Simulation summary

Compound	Space group	Case	Method	Remark	Result
bare wurtzite ZnO(10-10)	-	ordered monolayer of the thiol C18H38S (R-SH → RS* + H*, R = octadecyl, H* on a surface anion), packing density 2.98 molecules/nm², 1 per supercell	BEEF-vdW on rev-vdW-DF2 geometries	not checked against measurements	average reaction energy per adsorbate (uncoated surface and gas as reference, negative = favourable) -2.75 eV
surface reaction CH3NC(CH3)NC_ads → CH2NC(CH3)NC_ads + H_ads on CoSi(100), Co/Si termination	-	-	RPBE//rev-vdW-DF2	-	activation energy (Ea) relative to the adsorbed reactant state 0.77 eV
low-density a-InGaZnO4 (ρ = 5.24 g/cm³)	-	O atom (neighbours Ga at 1.80 Å (which has 4 O), Zn at 1.92 Å (4 O), In at 2.16 Å (5 O); 3.18 Å from the defect) at an O vacancy holding one H (charge +1; as H on metal; the missing O was bonded to 2 In, 1 Ga and 1 Zn; nearest metals Ga at 1.8 Å, Zn at 2.0 Å, In at 2.5 Å, In at 3.1 Å and In at 3.7 Å)	r2SCAN ΔSCF	not checked against measurements; a learned potential made the glass; without the cell's charged background, about 0.2 eV higher per unit of positive charge	O 1s binding energy relative to the average for oxygen in the defect-free film -0.87 eV
third intermediate in the aqueous cleavage of the Ge-O bond of Ge(OH)3-OSi(OH)3 (a cluster model of SiGe's oxide) by water	-	3 further explicit waters, in pure water, associative path; at this point: adduct	ωB97M-V/SMD//B3LYP-D4	-	Wiberg bond index of the Ge–O bond to the leaving group 0.32; net atomic charge of the germanium centre from intrinsic atomic orbitals 1.74 e; partial charge on the leaving oxygen from intrinsic atomic orbital analysis -0.86 e
gaseous MnCl3	-	name: manganese trichloride	ωB97X-D3(BJ)	-	zero-point energy correction 0.102 eV
silicon vacancy on the Pd/Si-terminated (11-21) face of Pd2Si in the Fe2P structure	-	surface atoms displaced to the lowest-energy structure found in the as-cut cell	RPBE	the same calculation in r2SCAN missed its lab check on pure metals' adatoms; may depend on the cell's size; may not be converged with the cell's size; the crystal distorts easily, so it may depend on the cell	migration barrier across [11-2] 1.75 eV; sum of formation and migration energies for diffusion across [11-2], stoichiometric composition at 300 °C 2.45 eV
layered hexagonal (held flat) AlN with La on 8.33% of the cation sites, with the dopants filling whole columns along c	-	stress-free, Al44La4N48 cell	r²SCAN	the same calculation in HSE06 missed its lab check	calculated electronic band gap (counting any defect levels) 2.59 eV
the gas-phase dissociative ionization e⁻ + CrOF3 → CrOF2 + F⁺ + 2 e⁻	-	-	ωB97M-V//ωB97X-D3(BJ)	not checked against measurements	thermodynamic threshold energy at 0 K 20.83 eV
gallium nitride (GaN)	-	Si-on-Ga substitution (SiGa), charge +1, C3v symmetry, local vibrational mode: the highest of 5, 2-fold degenerate	PBEsol at r2SCAN's lattice	may lie within the host's longitudinal optical band	harmonic vibrational frequency 759 cm^-1
amorphous HfO2 surface with an OH density of 6.7 nm⁻²	-	reaction O-[C3H9Si]* + Hf(MeCp)2Me2 → O-Hf(MeCp)2Me* + [C3H9Si]Me (Hf(MeCp)2Me2 = dimethylbis(methylcyclopentadienyl)hafnium) at a full inhibitor layer of (dimethylamino)trimethylsilane (bound by SiMe3(NMe2) + H* → SiC3H9* + C2H7N; 2.5 per nm²), lateral cell area 1.19 nm², under 10 Pa of gas	transition-state theory on optB88-vdW//r2SCAN+rVV10	not checked against measurements; from a constrained structure, not a true saddle; one patch of a glass that a learned potential made; with estimated vibrations	log10 of the forward rate constant from the adsorbed state (s⁻¹) at 250 °C -24.7
isolated Cr⁰–Y⁰ atom pair	-	lowest-energy state found, zero impact parameter, as a function of c.m. collision energy	scalar-relativistic Hartree-Fock	not checked against measurements	closest-approach distance at 3000 eV 0.3989 Å
reaction C3F3(g) + e⁻ → CFCCF(g) + F⁻(g)	-	parent molecule: trifluoropropargyl radical	PBE0-D3(BJ)//ωB97X-D3(BJ)	not checked against measurements; a ground state's spin is unsure	thermodynamic threshold energy at 0 K 1.71 eV
amorphous In-Ga oxide (In:Ga = 1:5)	-	O atom (bonded to 3 Ga; 3.99 Å from the defect) at an O vacancy holding one H (charge +1; as H on metal; the missing O was bonded to 1 In and 2 Ga; nearest metals Ga at 1.8 Å, In at 2.2 Å, Ga at 2.3 Å, Ga at 3.4 Å and Ga at 3.7 Å)	LAK on r2SCAN geometries	such values missed their lab check; a learned potential made the glass	¹⁷O quadrupole coupling constant (C_Q) 5.24 MHz
pyridine molecule adsorbed on bare Pt(111)	-	adsorbed without dissociation, 0.94/nm²	r2SCAN+rVV10	-	shortest bond length between an C atom of the adsorbate and an Pt atom of the surface 2.15 Å; shortest bond length between an N atom of the adsorbate and an Pt atom of the surface 2.13 Å; largest adsorption-induced change in C-C bond length 0.081 Å; largest C-N bond length change, adsorbed minus free molecule 0.054 Å
wet-etch step in which aqueous OH⁻ cleaves the SiC or SiCO model cluster Si(OH)3-CH2SiH3 at the Si-C bond	-	1 further explicit water, etchant at 1 mol/L, associative path	DLPNO-CCSD(T)/CBS//B3LYP-D4 plus ωB97M-V/SMD solvation	this method missed its lab check; the change with temperature is unreliable; with so few waters the separated reactants lie too high, so the etchant seems too reactive	log10 of the reaction rate per bond in 1/s from the Eyring equation at 80 °C with 1 M etchant -0.3
hydroxylated m-ZrO2(-111) with 4.5 × 10¹⁴ bridging OH/cm²	-	reaction O-H* + MoOCl4 → O-MoOCl3* + HCl, cell footprint 1.33 nm²	rev-vdW-DF2//r2SCAN+rVV10	r2SCAN+rVV10 missed its lab check on barriers; a lower path may exist; includes a rearrangement of the surface	activation energy Ea referenced to the adsorbed state 0.42 eV
gas-phase dissociative electron attachment e⁻ + Si(NMe2)3 → Si(NMe2)2 + NMe2⁻	-	-	PBE0-D3(BJ)//ωB97X-D3(BJ)	not checked against measurements	thermodynamic threshold energy at 0 K 1.64 eV
a-Al2O3/a-SiO2 stack	-	added F atom (bonded to 1 Si at 1.63 Å and 1 Al at 2.02 Å with an angle of 121°; 0.3 Å into the amorphous Al2O3 from the interface) at an O vacancy with added F (charge +1; 0.3 Å into the amorphous Al2O3 from the interface) in a stack	HSE06 ΔSCF	atoms' shifts narrowly missed their lab check; one small model of the interface; includes a wider rearrangement of the stack	energy of the F 1s core level below the valence band maximum (VBM) of amorphous Al2O3, calibrated to a single measured line 685.58 eV
gas-phase ion-pair formation e⁻ + Zn(CH2SiMe3)Cl → Zn(CH2SiMe3)⁺ + Cl⁻ + e⁻	-	-	ωB97M-V//ωB97X-D3(BJ)	not checked against measurements	thermodynamic threshold energy at 0 K 8.01 eV
aqueous-phase scission of the silicon–germanium bond in Si(GeH3)F2-GeH3 (a molecular model for SiGe) by HF	-	1 M etchant, 3 more waters treated explicitly, associative channel	ωB97M-V/SMD//B3LYP-D4	this method missed its lab check; in ωB97M-V/SMD it lies below a neighboring minimum, so is no barrier from that side	Gibbs free energy change at 25 °C from the separated reactants to the third transition state (2 H transfers) 51.5 kJ/mol
gas-phase reaction FeCp2 + HF → FeCpF + CpH	-	-	PBE0-D3(BJ)	-	absolute value of the TS imaginary frequency 821 cm^-1; d(F-H) of the breaking bond in the transition state 1.246 Å; d(Fe-C) of the breaking bond in the transition state 3.096 Å; C-H distance of the forming bond at the TS 1.311 Å; Fe-F distance of the forming bond at the TS 1.921 Å
3R-MoS2	R3m	interstitial Ru	r2SCAN+rVV10 with HSE06 band edges	a lower state may be missing; a charge may not be stable	lowest stable charge state q -2 e
(2×1)-reconstructed Si(100) with each dimer capped by one OH and one H (OH groups all on the same side of the row)	-	inhibitor layer of (dimethylamino)trimethylsilane (bound by SiMe3(NMe2) + H* → SiC3H9* + C2H7N), cell footprint 1.18 nm²	ωB97M-V//r2SCAN+rVV10	r2SCAN+rVV10 missed its lab check on layers' densities and losses	ΔE per molecule added, θ = 0 → 0.8 nm⁻² -0.99 eV; ΔE per molecule added, θ = 0.8 → 1.7 nm⁻² -1.07 eV; ΔE per molecule added, θ = 1.7 → 2.5 nm⁻² -0.91 eV; ΔE per molecule added, θ = 2.5 → 3.4 nm⁻² -1.00 eV
reaction RhCl(CO)2* + Al* → Rh(CO)2* + AlCl* on the Rh(211) surface	-	-	harmonic transition-state theory on r2SCAN+rVV10//rev-vdW-DF2	the same calculation in rev-vdW-DF2 missed its lab check on barriers; a lower path, on which other bonds change too, may exist; the slab's lower magnetic state isn't used	base-10 logarithm of the per-site forward rate constant in s⁻¹ at 200 °C and unit coverages 8.7; base-10 logarithm of the per-site forward rate constant in s⁻¹ at 300 °C and unit coverages 9.4; base-10 logarithm of the per-site forward rate constant in s⁻¹ at 400 °C and unit coverages 9.9; log10 of the reverse rate constant in s⁻¹ at 300 °C, per site at unit coverages 5.0